Simulation summary

1. NaLiGa2Te4 (#82): hybrid DFT (HSE06) calculated band gap 2.46 eV
2. ordered Mg0.5Zn0.5O (#166), -3% strain along [0001], no Poisson relaxation: HSE06@PBE calculated band gap 4.74 eV; vs measured: Mg0.5Zn0.5O (alloy): band gap = 4.5 eV (film)
3. MnCoAgSn (F-43m), +0.8% uniaxial strain along [111]: WC calculated band gap 0.00 eV
4. CsRbYTlCl6 (F-43m): WC calculated band gap 3.89 eV